Simulation summary

Q: What does PET-OMat-S (machine-learned potential) give for H6MnNa3 (R-3)?
A: The E_form is -0.14 eV atom⁻¹.